Computed values

We ran r2SCAN ΔSCF on a Zn atom (neighbours O at 1.94, 2.02, 2.05, 2.15 and 2.19 Å; nearest metal Ga at 2.75 Å) in a-InGaZnO₄ cooled at a rate of 270 × 10¹² K/s (non-defective cell, melt-quench realization 8) (remark: not checked against measurements; a learned potential made the glass) and found that its Zn 2p core-level binding energy shift relative to the Zn average in the defect-free film is -0.24 eV.